First-principles data

r2SCAN+rVV10 predicts that non-crystalline GePTeSe (atomic ratio Ge:P:Te:Se = 10:5:7:78) (remark: a learned potential made the glass) has a density d of 4.30 g/cc.
r2SCAN with HSE06's shift predicts that non-crystalline Si–B–Al–O–N (26.4 at.% Si, 7.4 at.% B, 3.4 at.% Al, 50.2 at.% O and 12.6 at.% N) (remark: a learned potential made the glass) has a computed Tauc gap of 5.762 eV and a refractive index (633 nm) of 1.584.